{"formula": "Ta4Ni4B3", "sg": "P-6m2", "xc": "r2SCAN", "V/N [Å3/atom]": 12}
{"formula": "Ga4Ti3O12", "sg": "C2/m", "xc": "r2SCAN", "V/N [Å3/atom]": 11}